TiGe (space group P63/mmc, #194); PBE; average DOS within approximately ±0.2 eV of the Fermi level: 0.293 states/eV per atom; mean Fermi velocity ⟨vF⟩: 3.269 10⁵ m/s; Hill shear modulus: 17.59 GPa; Young's modulus (Voigt–Reuss–Hill average): 49.22 GPa; νH: 0.399
CsPbBr3 (cesium lead bromide) (space group I4/mcm, #140); RPBE; calculated lowest direct band-gap energy E_dir: 1.792 eV
LiSrIn3P4 (space group P-43m); MACE-MPA-0 (machine-learned potential); average volume per atom: 26.8 Å³/atom
MgZnO2 (space group C2/m, #12), +2% uniaxial deformation along [010]; r2SCAN; frequency of the lowest Γ-point optical mode (negative values denote imaginary frequencies): 123.4 cm^-1; mean high-frequency relative permittivity: 3.843; n∞ (orientational average): 1.960
CsRb3F2Br2 (space group I4/mmm, #139); PBE; E_form: -2.13 eV per atom
La2CoFeO6 (space group Fm-3m); PBE; largest on-site spin moment: 3.592 μB
YScIn2Al2N6 (space group P3m1, #156); HSE06; calculated electronic band gap: 2.57 eV
ScIrSi3 (space group I4mm, #107); SevenNet-0 (machine-learned potential); E_form: -0.69 eV per atom